{"formula": "rhombohedral Pb3CuRu4O14 (lead copper ruthenium oxide)", "sg": "#166", "xc": "r2SCAN meta-GGA", "volume [Å³/atom]": 12}